hybrid DFT (HSE06) predicts that Zn substituting for Ge (site 3 of 3) in Sr4SiGe3 (Pmm2) (1 in 12) has an average DOS within approximately ±0.4 eV of the Fermi level of 0.241 states/eV per atom.
r²SCAN+SOC predicts that neutral Y on the Ga site (YGa) in rhombohedral GaIr3Y2 (R-3m, rhombohedral) (48-atom cell) has an average DOS within approximately ±0.4 eV of the Fermi level of 0.636 states/eV per atom.
r²SCAN+rVV10 predicts that rhombohedral ScY3O (R-3m, rhombohedral) has an average DOS within approximately ±0.4 eV of the Fermi level of 1.157 states/eV per atom.
rVV10 predicts that Ga substituting for Zn (12-fold site) in Zr3Zn3N (Fd-3m) (1 in 12) has an average DOS within approximately ±0.4 eV of the Fermi level of 0.655 states/eV per atom.
r²SCAN-L predicts that trigonal In3Pd2 (P-3m1, trigonal) has an average DOS within approximately ±0.4 eV of the Fermi level of 0.288 states/eV per atom.
DFT-PBEsol gives Ge replacing Al (GeAl) in trigonal AlWNbC (P-3m1, trigonal) (1 in 8) an average DOS within approximately ±0.4 eV of the Fermi level of 0.444 states/eV per atom.
hybrid DFT (HSE06) gives Co5Ge3 (P63/mcm) an average DOS within approximately ±0.4 eV of the Fermi level of 0.214 states/eV per atom, a near-EF spin polarization of -19.72 % and a max. atomic spin moment ms of 1.615 μB.
DFT (LDA) predicts that a neutral Cu vacancy defect (VCu) (site 1 of 3) in tetragonal Bi8Cu3La4 (P-4m2, tetragonal) (30-atom cell) has an average DOS within approximately ±0.4 eV of the Fermi level of 0.433 states/eV per atom.